{"formula": "m-HfO₂", "case": "technetium-on-hafnium substitution, charge +1, spin 1, about C1 symmetry, nucleus: O with 1 Tc at 2.13 Å, 3 Hf at 2.19 to 2.27 Å and 2 O at 2.42 to 2.44 Å, 2.13 Å from the atom with the most spin", "xc": "HSE06 hybrid DFT", "isotropic ¹⁷O hyperfine coupling a [MHz]": 2.08, "axial ¹⁷O hyperfine coupling b (A∥ = a + 2b) [MHz]": 3.43, "quadrupole coupling eQVzz/h of ¹⁷O [MHz]": -4.33, "field-gradient asymmetry η": 0.17, "net spin on the atom (in its Voronoi cell) [electrons]": -0.004, "net s spin on the atom (in its PAW sphere) [electrons]": -0.001}